* Al$_2$AsIn$_4$P$_5$ [Pmm2]: DFT-PBEsol orientationally averaged effective hole mass (harmonic average) 0.183 m_0, G$_{VRH}$ 34.93 GPa, Young's modulus (Voigt–Reuss–Hill average) 90.04 GPa, Poisson's ratio (Hill) 0.289, hardness (Vickers, empirical estimate) 5.275 GPa
* ordered In$_{0.25}$Al$_{0.75}$N [Cm], [001] axis strained by +1%, remaining dimensions unchanged: DFT-PBEsol (remark: doubtful) orientationally averaged effective hole mass (harmonic average) 0.764 m_0
* HfZrTi2O8 [Pm], +0.8% biaxial strain in the (001) plane: PBE+U (remark: doubtful) orientationally averaged effective hole mass (harmonic average) 2.622 m_0
* InSbSe$_3$ [R3m], +1.5% isotropic strain within the (0001) plane: DFT (LDA) orientationally averaged effective hole mass (harmonic average) 0.276 m_0, total energy per atom referenced to zero strain 3.206 meV/atom, direction-averaged in-plane stress σ$_{ip}$ (positive for tension) 1.387 GPa